HfSSe, 2D sheet
functional: WC
remark: doubtful
EA: 4.93 eV

Ba2LaNbO6 in C2/m, (010) slab, 9.2 Å film
functional: DFT (PBE)
EA: 2.94 eV